Calculated properties

DFT (PBEsol) predicts that a P-for-O substitution in lanthanum tin oxide (La<sub>5</sub>Sn<sub>3</sub>O) [P6<sub>3</sub>/mcm] (site fraction 1/4) has a substitutional energy of 2.82 eV.

DFT (PBEsol) gives a Mo-for-In substitution in indium arsenide (InAs) (site fraction 1/16) (remark: doubtful) a substitutional energy of 2.47 eV.

DFT-LDA predicts that a Cd-for-In substitution (site 5 of 6) in Al<sub>2</sub>In<sub>6</sub>P<sub>5</sub>Sb<sub>3</sub> [Pm] (site fraction 1/12) (remark: doubtful: it includes the strain energy of another functional's geometry) has a substitutional energy of 0.24 eV.

r2SCAN meta-GGA predicts that Zn substituting for Cu (site 3 of 3) in PdCu6 [R-3m] (1 in 24) has a substitutional energy of -0.43 eV.

DFT (PBEsol) predicts that a Co-for-Cr substitution (site 2 of 2) in titanium chromium nitride (TiCrN<sub>2</sub>) [P-3m1] (site fraction 1/12) (remark: not the ground state) has a substitutional energy of 1.51 eV.

r²SCAN+rVV10 gives As substituting for S (site 5 of 5) in MgZn7S5Se3 [P3m1] (1 in 15) (remark: doubtful: it includes the strain energy of another functional's geometry) a substitutional energy of 3.02 eV.

WC predicts that a Si-for-As substitution in Ca<sub>2</sub>K<sub>2</sub>PAs [P4mm] (site fraction 1/4) (remark: doubtful: it includes the strain energy of another functional's geometry) has a substitutional energy of 2.95 eV.

mBEEF gives a Cu-for-Cd substitution (next to 4 Se) in HgCd<sub>4</sub>S<sub>3</sub>Se<sub>2</sub> [Cm] (site fraction 1/12) (remark: doubtful: it includes the strain energy of another functional's geometry) a substitutional energy of 1.62 eV.

r²SCAN+D3(BJ) predicts that an As-for-Te substitution (site 1 of 3) in Ga<sub>8</sub>Te<sub>3</sub>Se<sub>4</sub>S [P1] (site fraction 1/6) (remark: doubtful: it includes the strain energy of another functional's geometry) has a substitutional energy of 0.86 eV.

PET-OMat-S (machine-learned potential) gives a N-for-B substitution (9-fold site) in zirconium niobium boride (ZrNbB<sub>2</sub>) [C2] (site fraction 1/14) a substitutional energy of 1.26 eV.

r2SCAN meta-GGA gives C substituting for As (next to 2 Al and 2 Ga) in Ga5Al3As2Sb6 [Pm] (1 in 4) a substitutional energy of 2.75 eV.

PET-OMat-S (machine-learned potential) predicts that an In-for-Al substitution (site 2 of 3) in La-Au-Ag-Al compound La<sub>2</sub>Au<sub>3</sub>AgAl<sub>4</sub> [C222] (site fraction 1/12) has a substitutional energy of 0.57 eV.

r2SCAN meta-GGA predicts that a C-for-Si substitution (site 5 of 7) in ordered Sn<sub>0.25</sub>Ge<sub>0.3125</sub>Si<sub>0.4375</sub> [P3m1] (site fraction 1/21) (remark: doubtful) has a substitutional energy of 2.71 eV.

r2SCAN meta-GGA gives Y substituting for Ca (6-fold site) in Ca3Cu2 [P4/mbm] (1 in 18) a substitutional energy of -0.15 eV.

N12 predicts that Ga substituting for Si in La2InSi2 [P4/mbm] (1 in 12) (remark: doubtful: it includes the strain energy of another functional's geometry) has a substitutional energy of 0.16 eV.

DFT (PBEsol) gives Nb substituting for Mo in Ti4MoCu3 [P4/mmm] (1 in 4) a substitutional energy of 0.52 eV.

HSE06 hybrid DFT predicts that a W-for-Ti substitution (10-fold site) in Ti-Cu compound Ti<sub>3</sub>Cu<sub>4</sub> [I4/mmm] (site fraction 1/15) has a substitutional energy of 2.04 eV.

PET-MAD-S 1.6 (machine-learned potential) gives a N-for-S substitution in NiAs-type NbS (site fraction 1/18) a substitutional energy of 0.66 eV.

PET-OMat-S (machine-learned potential) gives a Ta-for-Ag substitution in chalcopyrite AlAgS<sub>2</sub> [I-42d] (site fraction 1/10) a substitutional energy of 3.17 eV.

r2SCAN meta-GGA gives an Al-for-Zn substitution (site 6 of 6) in zinc oxide (ZnO) [P3m1] (site fraction 1/18) a substitutional energy of -2.74 eV.

r2SCAN meta-GGA gives an In-for-Ge substitution (site 4 of 12) in ordered Sn<sub>0.125</sub>Ge<sub>0.75</sub>Si<sub>0.125</sub> [Cm] (site fraction 1/36) a substitutional energy of 0.39 eV.

r2SCAN meta-GGA predicts that a Cd-for-Ag substitution (site 2 of 2) in magnesium silver tin selenide (MgAg<sub>2</sub>SnSe<sub>4</sub>) [I-4] (site fraction 1/8) has a substitutional energy of -0.22 eV.

r²SCAN+D3(BJ)-ATM predicts that In substituting for Ge in RbGeFBr2 [P21/m] (1 in 6) (remark: doubtful: it includes the strain energy of another functional's geometry) has a substitutional energy of 0.10 eV.

MACE-MPA-0 (machine-learned potential) gives a Zn-for-Al substitution in Hf-Ru-Co-Al compound HfRuCoAl [F-43m] (site fraction 1/8) a substitutional energy of 1.21 eV.